Calculated properties

With derived from HSE06, and from the study of doping limits (r2SCAN+rVV10, against HSE06's band edges), we obtain for alpha-cadmium indium selenide a span between the two doping limits of 1.22 eV. With r²SCAN, we obtain for the (012) surface of Be8Sn7SiAs12P4 (P1) a surface energy of 0.87 J/m². With r2SCAN+rVV10, we obtain for the (001) surface of MgHg2Cd2Se5 (I-4m2) (remark: may be polar) a surface energy of 1.31 J/m². With r²SCAN, we obtain for the (041) surface of GdMg2Co (Cmcm) a surface energy of 1.02 J/m².